Computed values

formula & symmetry & case & method & remark & result \\
\hline
Cs5HF4 & I4/m & - & r2SCAN+D3(BJ)-ATM+SOC & doubtful & hole mass (harmonic mean over directions) 1.831 m_e \\
Bi5SbS4Te5 & Cm & isolated sheet, layer count 1 & rVV10 & - & hole mass (harmonic mean over directions) 0.475 m_e \\
InGaAl3P5 & Imm2 & - & optB88-vdW & - & hole mass (harmonic mean over directions) 0.300 m_e \\
Cs2MgSn & Cmcm & - & DFT-PBEsol & doubtful & hole mass (harmonic mean over directions) 0.673 m_e \\
SrTeH2F4 & P-1 & - & DFT (r2SCAN) & doubtful & hole mass (harmonic mean over directions) 0.588 m_e \\
LiAgHgSiSe4 & Pc & - & WC & doubtful & hole mass (harmonic mean over directions) 0.859 m_e \\
BaCaPb & P4/nmm & - & DFT (r2SCAN) & - & hole mass (harmonic mean over directions) 0.352 m_e \\
AlIn4GaSe6 & Cm & - & rev-vdW-DF2 & - & hole mass (harmonic mean over directions) 0.151 m_e; energy of mixing from In5GaSe6 and Al5GaSe6 in the Cm structure -0.452 meV/atom \\
BeSiP2 & Pmn21 & - & DFT-PBEsol & doubtful: the gap is so narrow that the bands may be inverted & hole mass (harmonic mean over directions) 0.469 m_e \\
USb2O6 & C2/m & isolated sheet, layer count 1 & DFT (LDA) & doubtful & hole mass (harmonic mean over directions) 2.378 m_e \\
BeTlCl3 & C2/m & - & DFT-PBEsol & doubtful & hole mass (harmonic mean over directions) 1.648 m_e \\
Ca2MnI6 & R-3 & - & r2SCAN+rVV10 & doubtful & hole mass (harmonic mean over directions) 2.780 m_e \\
CsKMg2Sb2 & P4mm & - & AM05 & - & hole mass (harmonic mean over directions) 0.480 m_e \\
PbCdZn2Se4 & I-4 & - & vdW-DF2 & - & hole mass (harmonic mean over directions) 0.711 m_e \\
MgSnPb3Se5 & Cm & - & DFT-PBEsol & doubtful: the gap is so narrow that the bands may be inverted & hole mass (harmonic mean over directions) 0.145 m_e \\
SnGeS2Se2 & P21/m & isolated sheet, 3-layer-thick film & rVV10 & doubtful: the gap is so narrow that the bands may be inverted & hole mass (harmonic mean over directions) 0.465 m_e \\
AuGaTe2 & Ibam & isolated sheet, layer count 1 & rev-vdW-DF2 & - & hole mass (harmonic mean over directions) 0.243 m_e \\
NbTeI3 & P2/c & sheet, 1 layer & r2SCAN+D3(BJ) & doubtful & hole mass (harmonic mean over directions) 1.524 m_e \\
PbZnSeTe & P3m1 & sheet, 2 layers & SOGGA & - & hole mass (harmonic mean over directions) 1.005 m_e \\
HgMg3Te4 & Pmm2 & - & hybrid DFT (HSE06) & - & hole mass (harmonic mean over directions) 0.538 m_e \\
K2SBr5Cl & I4mm & - & MS0 & - & hole mass (harmonic mean over directions) 1.757 m_e \\
LaPbSbO6 & P312 & - & DFT (r2SCAN) & doubtful & hole mass (harmonic mean over directions) 3.445 m_e \\
Zn5S4Te & I-4 & - & PBEsol+D3 & - & hole mass (harmonic mean over directions) 0.358 m_e \\
Tl2Se5 & C2/m & - & DFT (r2SCAN) & doubtful & hole mass (harmonic mean over directions) 0.429 m_e \\
Fr4RbBr5 & Immm & - & DFT-PBEsol & doubtful & hole mass (harmonic mean over directions) 1.522 m_e \\
Sn4PtS5Se5 & Cm & - & rev-vdW-DF2 & doubtful & hole mass (harmonic mean over directions) 0.450 m_e \\
Al4CS4 & Cmc21 & - & DFT-PBEsol & - & hole mass (harmonic mean over directions) 0.838 m_e \\
Cs2GeF2Br4 & I4/mmm & - & DFT-PBEsol & doubtful & hole mass (harmonic mean over directions) 1.029 m_e \\
InGaS3 & Cmc21 & sheet, 1 layer & HLE17 & doubtful & hole mass (harmonic mean over directions) 1.272 m_e \\
RbIrTe2 & R-3m & - & DFT (r2SCAN) & doubtful & hole mass (harmonic mean over directions) 1.110 m_e \\
MgZn5Se4Te2 & P31m & - & TM & - & hole mass (harmonic mean over directions) 0.308 m_e \\
B2Si2Ge2AsP & P-4 & - & DFT (r2SCAN) & - & hole mass (harmonic mean over directions) 0.232 m_e; energy of mixing from BSiGeAs and BSiGeP in the P-4 structure 4.895 meV/atom \\